strontium scandium antimonide (SrScSb) (space group I4/mmm, No. 139) | SG4 | formation enthalpy -0.82 eV/atom
ScZrV2P2 (space group I4mm) | HSE06 hybrid DFT | formation enthalpy -1.29 eV/atom
CaLaPdZn (space group Amm2) | HSE06 hybrid DFT (remark: doubtful: it includes the strain energy of another functional's geometry) | formation enthalpy -0.58 eV/atom
cesium mercury telluride (Cs2HgTe) (space group Fm-3m, No. 225) | DFT (PBEsol) | formation enthalpy -0.75 eV/atom